First-principles data

Calculations on C20H10F2N2O2 (P21/c, No. 14) with r²SCAN+rVV10 yield a principal component of the electric field gradient at the oxygen site of -15.4 ×10²¹ V/m², a (Vxx − Vyy)/Vzz at the O site of 0.20, a modulus of the oxygen nuclear quadrupole coupling e²Qq/h of 9.55 MHz, a highest O NQR frequency of 2.84 MHz, a principal component of the electric field gradient at the nitrogen site of -6.44 ×10²¹ V/m² and a (Vxx − Vyy)/Vzz at the N site of 0.49.

Calculations on NiCo2Y (R-3m, No. 166) with r2SCAN yield a principal component of the electric field gradient at the cobalt site of 2.76 ×10²¹ V/m², a (Vxx − Vyy)/Vzz at the Co site of 0.53, a modulus of the cobalt nuclear quadrupole coupling e²Qq/h of 28.1 MHz and a highest Co NQR frequency of 5.84 MHz.

Calculations on Ga2AgCa (Cmcm, No. 63) with r2SCAN yield a principal component of the electric field gradient at the gallium site of -4.20 ×10²¹ V/m², a (Vxx − Vyy)/Vzz at the Ga site of 0.52, a modulus of the gallium nuclear quadrupole coupling e²Qq/h of 17.4 MHz and a highest Ga NQR frequency of 9.06 MHz.

Calculations on Cs2ZnTiSe4 (Fddd) with r²SCAN+rVV10 yield a principal component of the electric field gradient at the cesium site of 3.16 ×10²¹ V/m², a (Vxx − Vyy)/Vzz at the Cs site of 0.31, a modulus of the cesium nuclear quadrupole coupling e²Qq/h of 0.262 MHz, a highest Cs NQR frequency of 0.056 MHz, a principal component of the electric field gradient at the zinc site of -2.25 ×10²¹ V/m² and a (Vxx − Vyy)/Vzz at the Zn site of 0.02.